{"compound": "Mn6Ta7B2C6", "space_group": "P6/m, no. 175", "method": "DFT (PBE)", "maximum local spin moment [Bohr magnetons]": 0.840}
{"compound": "NiSrK2N6O12", "space_group": "Fm-3, no. 202", "system": "external pressure of 1.5 GPa", "method": "r2SCAN meta-GGA", "maximum local spin moment [Bohr magnetons]": 1.465}